{"compound": "monoclinic ordered CdI₀.₅Br₁.₅", "space_group": "C2/m", "method": "r2SCAN+rVV10", "monolayer ionization energy [eV]": 6.81, "monolayer electron affinity χ [eV]": 3.46, "vertical distance between the top and bottom atoms of a layer [Å]": 3.84, "interlayer d-spacing of the bulk [Å]": 6.50, "shortest interlayer contact [Å]": 3.98}
{"compound": "BeSnF4", "space_group": "P21/m", "method": "r2SCAN+rVV10", "monolayer ionization energy [eV]": 6.94, "monolayer electron affinity χ [eV]": 1.73, "vertical distance between the top and bottom atoms of a layer [Å]": 3.60, "interlayer d-spacing of the bulk [Å]": 5.04, "shortest interlayer contact [Å]": 2.82}
{"compound": "monoclinic BiSbI₆", "space_group": "C2", "method": "r2SCAN+rVV10", "monolayer ionization energy [eV]": 6.42, "monolayer electron affinity χ [eV]": 3.85, "vertical distance between the top and bottom atoms of a layer [Å]": 3.59, "interlayer d-spacing of the bulk [Å]": 6.99, "shortest interlayer contact [Å]": 4.18}
{"compound": "orthorhombic ordered SbTe₀.₅S₂.₅", "space_group": "Cmcm", "method": "r2SCAN+rVV10", "monolayer ionization energy [eV]": 5.85, "monolayer electron affinity χ [eV]": 4.91, "vertical distance between the top and bottom atoms of a layer [Å]": 5.69, "interlayer d-spacing of the bulk [Å]": 7.19, "shortest interlayer contact [Å]": 3.18}